First-principles data

Formula & Space group & System & Theory & Remark & Result \\
\hline
gaseous BaCl & - & name: barium monochloride & PBE0-D3(BJ)//ωB97X-D3(BJ) & not checked against measurements & vertical ionization energy 5.01 eV; adiabatic ionization energy 4.99 eV; vertical electron affinity 0.88 eV; adiabatic electron affinity 0.93 eV; anion vertical detachment energy 0.93 eV \\
β-Ga2O3 & C2/m & Co_{i} & DD-RSH-CAM & a lower state may be missing; less sure for a partly filled d or f shell; an unsure finite-size correction; the carriers may be the host's own; a charge may not be stable; the host's gap may be too wide; this method missed its lab check & transition level above valence band (+5/+3) 0.73 eV; transition level below conduction band (+5/+3) 5.02 eV \\
freestanding (110)-oriented rutile TiO2 (P42/mnm) film 6 cation layers thick & - & pristine surface, (2×1) cell & PBEsol on r2SCAN+rVV10 geometries & not checked against measurements & surface energy (mean of both faces) 0.6 J/m²; magnitude of the difference between its faces' vacuum levels 0.00 eV \\
zinc-blende InP & F-43m & F on P's site & r2SCAN+rVV10 with HSE06 band edges & a lower state may be missing & highest stable charge 2 e \\
gaseous [Cu(iPr-fmd)]2 & - & iPr-fmd: N,N'-diisopropylformamidinato & PBE0-D3(BJ) & - & dipole moment 0.00 D; HOMO energy -5.12 eV; theoretical HOMO-LUMO gap 4.91 eV; zero-point energy 1143.3 kJ/mol; standard entropy at 298 K 707 J/(mol K); harmonic wavenumber of the strongest infrared band 1680 cm-1 \\
amorphous SiO2 bearing 4.1 OH groups per square nanometer & - & intact adsorbed MoOCl4, coverage 0.69 × 10¹⁴ cm⁻² & r2SCAN on r2SCAN+rVV10 geometries & one small patch, and a learned potential made the glass; the surface is metastable, as it has a lower form & shift of the vacuum level by the adsorbate (relative to the adsorbate-free surface) 0.29 eV \\
InGaZnO4 & P2/m & Tc on Ga's site, with its cations ordered, net spin 2 μB at charge +2 and 3 μB at charge +1 & HISS & a lower electronic state was found; such values missed their lab check & vertical emission energy if radiative (electron capture at charge +2) 0.14 eV; vertical photoionization energy (electron release from charge +1) 3.18 eV; vertical emission energy if radiative (hole capture at charge +1) 0.86 eV; vertical photoionization energy (hole release from charge +2) 3.91 eV \\
bare Ru(0001) surface & - & bis(ethylcyclopentadienyl)ruthenium adsorbed on a full inhibitor layer of trimethoxy(propyl)silane (bound by Si(nPr)(OMe)3 → SiC6H15O3* + ½ H2; 1.9 per nm²), simulation cell cross-section 1.57 nm² & r2SCAN+rVV10 & - & shortest distance from the molecule's H to an inhibitor's O 2.28 Å; height of the precursor's Ru above the undisturbed layer's top heavy atom 2.0 Å; net Bader charge of the adsorbed molecule 0.00 e \\
the gas-phase dissociation WOCl4(NCMe) → WOCl4 + MeCN & - & NCMe: acetonitrile & PBE0-D3(BJ)//ωB97X-D3(BJ) & not checked against measurements & bond dissociation energy at 0 K 0.68 eV \\
Si-O scission by HF with H3PO4 (aqueous, SiO2 modeled as the cluster Si(OH)F2-OSiH3) & - & 3 additional explicit water molecules, 1 M preassociated etchant, associative pathway & ωB97M-V/SMD//B3LYP-D4 & this method missed its lab check & Gibbs energy of the reactant complex relative to the separated reactants (25 °C) 14.5 kJ/mol; Gibbs energy of the first transition state relative to the separated reactants (Si-F forms and H transfer, 25 °C) 36.7 kJ/mol; Gibbs energy of the first intermediate relative to the separated reactants (adduct, 25 °C) 15.6 kJ/mol; Gibbs energy of the second intermediate relative to the separated reactants (adduct, 25 °C) 46.0 kJ/mol; Gibbs energy of the product complex relative to the separated reactants (25 °C) 23.9 kJ/mol \\
MgAl2O4 spinel & Fd-3m & Cl on O's site & DD-RSH-CAM & this charge state isn't settled & distance from the Cl atom to its nearest neighbour, Al (charge +1) 2.31 Å; displacement of the Cl atom from the lattice site (charge +1) 0.43 Å; distance from the Cl atom to its nearest neighbour, Al (charge -1) 2.37 Å; displacement of the Cl atom from the lattice site (charge -1) 0.37 Å \\
single Na impurity atom in densified SiO2 glass & - & charge state +1, EF at midgap, averaged over the lowest-energy site of each cell & DD-PBE0 on r2SCAN geometries & not checked against measurements; the glass is a bond-switching model & solution energy (against a free Na atom) -3.36 eV \\
gas-phase reaction Al(CH3)2Cp → Al(cyclo[CCHCHCHCH])(CH3) + CH4 & - & - & PBE0-D3(BJ) & the same calculation in ωB97M-V missed its lab check on main-group barriers & activation enthalpy at 298 K (one step) 264.2 kJ/mol; activation entropy at 298 K and 1 bar (one step) -19 J/(mol K) \\
cubic diamond (C) & - & Hf_{C} & r2SCAN with HSE06 band edges & such peaks were too low in GaN & emission peak if radiative (electron capture at charge +1) 4.27 eV \\
interstitial O2 molecule in amorphous In-Ga-Zn oxide (In:Ga:Zn = 2:1:3) & - & void-adjacent site where it sits as triplet O2 in charge state 0, one O not bonded to any metal, the other bonded to Zn at 2.19 Å & HSE06 (relaxed in HSE06) & a learned potential made the glass; not checked against measurements, and a related check on crystals missed; one site in one model & effective correlation energy U 0.39 eV \\
Pd2Al3 & P-3m1 & off-center O on Pd's site & PBEsol + defect scattering theory & not checked against measurements & residual resistivity in the dilute limit (averaged over directions) 21.4 μΩ cm per at.% \\
Si(111), with one H on each top Si atom & - & etch step (*Si)SiH3 → *SiH + SiH2(g) (SiH2 leaving), 1.15 nm² cell & r2SCAN+rVV10 & this method missed its lab check on barriers; a structure isn't fully relaxed; no saddle was found & activation barrier 2.99 eV \\
Ta & Im-3m & free-standing 1.06 nm diameter [100] nanowire, 16 atoms per repeat & r2SCAN meta-GGA & - & share of the bulk's bonds lost in the ideal cut (bonds of up to 3.44 Å) 27 %; share of undercoordinated atoms in the ideal cut 75 % \\
bare RuAl(110) & - & O atom (bonded to H, and to Al and 2 Ru of the surface) of intact adsorbed OH, coverage 1.00 per nm² & r2SCAN on r2SCAN+rVV10 geometries & - & Bader charge of O (ground state) -1.40 e; Bader charge of O (with the core hole, counting its charge) -1.00 e; adsorbate's gain of Bader electrons with the core hole (which overstates the charge transfer) 0.41 \\
wurtzite ZnO with La on 8.33% of the cation sites and compensating vacancies on 4.17% of the cation sites & - & stress-free, one quasi-random Zn42La4O48 cell & DFT-LDA & not checked against measurements & longitudinal sound speed along c at open circuit 6.13 km/s \\
Al(CH3)/Mo(111) & - & cell cross-section 1.2 nm^2 & optB88-vdW//rev-vdW-DF2 & not checked against measurements; at best metastable in rev-vdW-DF2 & mean formation energy per adsorbate (11.6 per nm², against Al(s), CH4(g) and H2(g)) -0.48 eV; mean formation energy per adsorbate (12.5 per nm², against Al(s), CH4(g) and H2(g)) -0.34 eV \\
Si–Ge bond scission in aqueous Si(GeH3)(OH)2-GeH3, a molecular model of SiGe, by H2O with the aid of HF & - & 3 additional explicit water molecules, 1 M etchant, direct pathway without adduct formation & r2SCAN-D4/SMD//B3LYP-D4 & this method missed its lab check; ωB97M-V's barriers for Ge and SiGe are far above those from measured etch rates & Gibbs energy barrier at 25 °C (largest rise from the reactants or any minimum reached first) 73.0 kJ/mol; log10 of the Eyring rate per bond in s⁻¹ (25 °C, 1 mol/L of etchant) 0.0 \\
rock-salt HfN & Fm-3m & - & DFT (PBEsol) & not checked against measurements & Fermi surface area summed over both spins 47.3 Å⁻²; mean Fermi velocity 11.5 ×10⁵ m/s; density of states at the Fermi level 0.301 states/(eV atom) \\
TiN(111), with a full layer of O in the places of the next N, and H on one O in three, carrying the product of O-H* + MoCl5 → O-MoCl4* + HCl & - & reaction MoCl4* + H2 → MoHCl3* + HCl, simulation cell cross-section 0.93 nm² & r2SCAN+rVV10 & not checked against measurements; the precursor's own reaction is doubtful & reaction energy (from the separated reactants to the separated products) 1.15 eV \\